With r²SCAN, we obtain for Ga2LiKAs2 (space group P-6m2) a net magnetic moment μ of 0.00 μB per atom.